Calculated properties

Calculations on Zr5C3S2 (R-3m) with r2SCAN yield a density of 6.14 g/cm³, an energy above competing phases of 0 meV/atom, a cohesive energy of 7.17 eV/atom and a states at Fermi level of 0.16 per eV per atom.

Calculations on Na3Ca2SbO6 (No. 70) with r2SCAN yield a bulk modulus of 88 GPa.

Calculations on Ni4AgBi5 (401) (No. 63) (NM calculation) with r2SCAN+rVV10 yield a surface energy of 0.90 J/m².

With r2SCAN, we obtain for the (100) facet of TiO2(B) (on: cation) an adsorption energy of NH3 on a metal or metalloid ion of -1.08 eV.

With r2SCAN+U, we obtain for RbNi2AlO6 (No. 148) a density of 3.97 g/cm³ and an energy above competing phases of -10 meV/atom.

Calculations on the (100) surface of InGa3Sb4 (P-43m) with r2SCAN+rVV10 yield a surface energy of 0.77 J/m².

With r2SCAN, we obtain for Na8GaAl4HSi6BO26F (No. 1) a shear modulus of 33 GPa and a Young's modulus of 83 GPa.

With band alignment in G0W0 (on r2SCAN's bands), we obtain for the (001) surface of Lu5Bi3S12 (P21/m) an ionisation energy by G0W0 at the most stable face of 7.71 eV and an electron affinity by G0W0 of 4.93 eV.

With r2SCAN, against HSE06's band edges, we obtain for the H interstitial in AlSb (No. 186) a defect's donor level, below the conduction-band bottom of 1.14 eV, a defect's deepest level, from the nearer band edge of 0.60 eV, a defect's acceptor level, above the valence-band top of 0.60 eV and a formation energy of interstitial H⁺ at the valence-band top of 1.36 eV.

With r2SCAN, we obtain for ordered Ba0.2Sr0.8O (01-111) (No. 160) (remark: about 0.3 eV less on a face of like energy) a semilocal ionisation energy of 3.71 eV and a semilocal electron affinity of 0.22 eV.

Calculations on TaFeSn (No. 216) with r2SCAN yield a bulk modulus of 149 GPa.

Calculations on PbAs2O6 (P-31m) with HSE06 yield a least vertical distance from the electrons' band to the next, near its edge, in HSE06, up to 5 eV of 1.60 eV.

Calculations on CaSnF6 (No. 163) with HSE06 yield a calculated band gap of 8.08 eV.

Calculations on BaHf6Ta2Sb4S24 (P1) with r2SCAN yield a bulk modulus of 23 GPa.

Calculations on SrCaU2O8 (No. 166) with r2SCAN yield a net magnetic moment of 0.00 μB per atom.

With r2SCAN+rVV10, we obtain for MgGaIO6 (P42nm) a formation energy of -1.51 eV per atom.